HSE predicts that Sn2PbSi5 (P-42m) has a computed minimum vertical band gap of 0.544 eV.
TM predicts that ordered PtS0.5Se0.5 (P-4m2) has a computed minimum vertical band gap of 0.349 eV.